Calculated properties

r2SCAN+rVV10 run on tellurium dioxide (P-1, triclinic) finished: average Bader volume of Te = 16.8 Å^3, average Bader volume of O = 14.2 Å^3
r²SCAN run on Mn5Fe5Si2C2 (Cmcm, orthorhombic) finished: Si magnetic moment = -0.11 Bohr magnetons, C magnetic moment = -0.22 Bohr magnetons